single layer of MoS₂, one impact of a neutral 25 eV Cl atom, normal incidence, aim line 1.44 Å off one topmost S and 1.89 Å off a second topmost S, 0 K by r2SCAN molecular dynamics (remark: the total energy wasn't well conserved; one trajectory, not a mean) => max. recoil energy (target S atoms) 4.36 eV, max. recoil energy (target Mo atoms) 2.28 eV